DFT results

Q: What does r²SCAN+rVV10 shifted to the HSE06 gap give for Tl2(SeO3)3 [P21/c]?
A: The refractive index at 589 nm (at 38° from a) is 2.02, the refractive index at 589 nm (at 47° from c) is 2.11 and the refractive index at 589 nm (along b) is 2.13.